ZnS (F-43m), coherent twin boundary on (111), a rotation twin, under 2% compressive biaxial strain in the plane by LDA on r2SCAN geometries -> fault-induced potential step ΔV (electron potential energy), crossing towards the cation face -0.007 eV
beryllium oxide (P6_3mc, no. 186), I1 stacking fault on (0001), under 2% tensile biaxial strain in the plane by HSE06 on r2SCAN geometries -> fault-induced potential step ΔV (electron potential energy), crossing towards the cation face -0.166 eV
silicon carbide (F-43m, no. 216), coherent twin boundary on (111), a rotation twin by LDA on r2SCAN geometries -> fault-induced potential step ΔV (electron potential energy), crossing towards the cation face 0.122 eV
InAs (F-43m), intrinsic stacking fault on (111) by PBEsol on r2SCAN geometries -> fault-induced potential step ΔV (electron potential energy), crossing towards the cation face 0.018 eV